Pd$_{9}$Cu$_{2}$In (space group P4/mmm); r2SCAN meta-GGA; mean imaginary part of the interband dielectric function from 800 to 2500 nm 46
Au$_{5}$Zn$_{3}$ (space group P4/mmm); r2SCAN meta-GGA; mean imaginary part of the interband dielectric function from 800 to 2500 nm 34
Y$_{3}$Ni$_{2}$Sn$_{4}$ (space group C2/m); r2SCAN meta-GGA; mean imaginary part of the interband dielectric function from 800 to 2500 nm 33
TiTa5Ru6 (space group Immm); r2SCAN meta-GGA; mean imaginary part of the interband dielectric function from 800 to 2500 nm 37